Q: What does r²SCAN give for Cd5ZnO6 (space group #164) (at 5 GPa)?
A: The cell length a is 3.248 Å, the c is 16.04 Å, the mass density is 8.198 g cm⁻³, the nearest-neighbor distance averaged over all atoms is 2.290 Å, the shortest Zn–neighbor distance in the first coordination shell is 2.182 Å and the maximum first-shell Zn–neighbour separation r_max is 2.182 Å.

Task: estimate the r2SCAN+D3(BJ) result for BiSbSTe2 (space group #160).
Answer: cell length a 4.205 Å, c 59.88 Å, mass density 6.714 g cm⁻³ and nearest-neighbor distance averaged over all atoms 2.961 Å

Q: What does PBE+U give for KFeAsO4 (space group #19)?
A: The cell length a is 5.264 Å, the lattice parameter b is 8.583 Å and the c is 10.36 Å.

Task: estimate the r²SCAN result for TaNSe (space group P21/c).
Answer: cell length a 5.548 Å, lattice parameter b 5.729 Å, c 5.585 Å, mass density 10.37 g cm⁻³, nearest-neighbor distance averaged over all atoms 2.258 Å and β (conventional cell) 98.60 degrees

Task: estimate the r²SCAN result for PbCdSeTe (space group #160).
Answer: cell length a 4.327 Å, c 21.20 Å, mass density 7.623 g cm⁻³, nearest-neighbor distance averaged over all atoms 2.985 Å, shortest Se–neighbor distance in the first coordination shell 2.893 Å and maximum first-shell Se–neighbour separation r_max 3.108 Å

Q: What does PBE give for Ru4Co3 (space group #146) (at 10 GPa)?
A: The cell length a is 6.807 Å, the c is 6.281 Å, the mass density is 11.48 g cm⁻³, the nearest-neighbor distance averaged over all atoms is 2.513 Å and the average Ru-site bond length (12 nearest neighbors) is 2.578 Å.

Task: estimate the PBE+D3(BJ) result for ZrSnS4 (space group #10) (at 1.5 GPa).
Answer: cell length a 5.567 Å, lattice parameter b 3.617 Å, c 6.353 Å, mass density 4.392 g cm⁻³, nearest-neighbor distance averaged over all atoms 2.545 Å and shortest Zr–neighbor distance in the first coordination shell 2.544 Å

Task: estimate the PBEsol result for Si5Ge7 (space group #8).
Answer: cell length a 14.64 Å, lattice parameter b 3.929 Å, c 9.400 Å, mass density 4.145 g cm⁻³, nearest-neighbor distance averaged over all atoms 2.398 Å and β (conventional cell) 106.0 degrees

Q: What does PBE+D3(BJ) give for ordered In0.25Ga0.75Te0.25Se0.75 (space group #156) (+1.5% biaxial strain in the (0001) plane)?
A: The cell length a is 3.972 Å, the c is 16.18 Å, the mass density is 5.172 g cm⁻³, the nearest-neighbor distance averaged over all atoms is 2.555 Å, the shortest Te–neighbor distance in the first coordination shell is 2.648 Å and the maximum first-shell Te–neighbour separation r_max is 2.648 Å.

Task: estimate the PBE result for ordered Sc0.5In0.5N (space group #166) (+3% uniaxial strain along [0001]).
Answer: cell length a 3.265 Å, c 16.22 Å, mass density 6.245 g cm⁻³, nearest-neighbor distance averaged over all atoms 2.299 Å, shortest In–neighbor distance in the first coordination shell 2.364 Å and maximum first-shell In–neighbour separation r_max 2.364 Å

Q: What does PBE give for ordered MnGa0.6Al0.4 (space group #12) (spins ferromagnetic)?
A: The cell length a is 8.201 Å, the lattice parameter b is 3.834 Å, the c is 8.483 Å, the mass density is 6.703 g cm⁻³, the nearest-neighbor distance averaged over all atoms is 2.627 Å and the β (conventional cell) is 92.59 degrees.

Task: estimate the PBE result for Ca3MnAl2Si3 (space group #194).
Answer: cell length a 4.181 Å and c 26.45 Å